monoclinic ZrO2 in P21/c, Ta on Zr's site next to interstitial H, charge -1, spin 1/2, about C1 symmetry, nucleus: O with 2 Zr at 2.02 to 2.11 Å, 1 Ta at 2.09 Å and 1 H at 2.15 Å, 2.09 Å from the atom with the most spin; PBEsol on HSE06 geometries; isotropic ¹⁷O HFCC 2.08 MHz; uniaxial hyperfine constant b of the oxygen-17 nucleus (A∥ = a + 2b) -2.22 MHz; e²qQ/h for ¹⁷O -1.89 MHz; atomic spin population (Voronoi partitioning) 0.030 electrons